Simulation summary

| Crystal | Symmetry | Functional | Result |
|---|---|---|---|
| Na3FeO4 | Pmn21 | r2SCAN+U | ρ 3.13 g cm⁻³ |
| SiPNH6 | P-1 | r2SCAN+D4 | ρ 1.24 g cm⁻³ |
| LuY3H4 | Fm-3m | DFT-r2SCAN | ρ 5.54 g cm⁻³; formation energy ΔE_cp relative to the most competing phases 28 meV atom⁻¹; cohesive energy of the solid 3.83 eV atom⁻¹; DOS at the Fermi level 0.44 per eV per atom |
| Ba4PbBiO8 | P2/m | DFT-r2SCAN | ρ 7.13 g cm⁻³; formation energy ΔE_cp relative to the most competing phases 72 meV atom⁻¹; cohesive energy of the solid 4.72 eV atom⁻¹; DOS at the Fermi level 0.14 per eV per atom |
| RbMo2Br4Cl3 | C2 | r2SCAN+U | ρ 3.88 g cm⁻³; formation energy ΔE_cp relative to the most competing phases 37 meV atom⁻¹ |
| Cr2MnC2 | Pnma | DFT-PBE | ρ 7.08 g cm⁻³; formation energy ΔE_cp relative to the most competing phases -7 meV atom⁻¹; cohesive energy of the solid 5.68 eV atom⁻¹; DOS at the Fermi level 0.64 per eV per atom |
| Ag3HgCl6 | P21/c | r2SCAN+rVV10 | ρ 5.36 g cm⁻³; cohesive energy of the solid 2.49 eV atom⁻¹ |
| Li3Co2VO6 | C2 | r2SCAN+U | ρ 4.43 g cm⁻³; formation energy ΔE_cp relative to the most competing phases 108 meV atom⁻¹ |
| Tl2TcF6 | P-3m1 | r2SCAN+rVV10 | ρ 7.20 g cm⁻³; formation energy ΔE_cp relative to the most competing phases -72 meV atom⁻¹; cohesive energy of the solid 4.20 eV atom⁻¹ |
| Ce2Ti2Sn2N | I4/mmm | DFT-PBE | ρ 6.90 g cm⁻³; formation energy ΔE_cp relative to the most competing phases 59 meV atom⁻¹; cohesive energy of the solid 5.27 eV atom⁻¹; DOS at the Fermi level 2.14 per eV per atom |
| Rb2SnAs2 | Ibam | DFT-PBE | ρ 3.84 g cm⁻³; formation energy ΔE_cp relative to the most competing phases -16 meV atom⁻¹; cohesive energy of the solid 2.55 eV atom⁻¹ |
| CdSi4P4Cl2 | P-3m1 | r2SCAN+rVV10 | ρ 2.93 g cm⁻³; formation energy ΔE_cp relative to the most competing phases 25 meV atom⁻¹; cohesive energy of the solid 3.89 eV atom⁻¹ |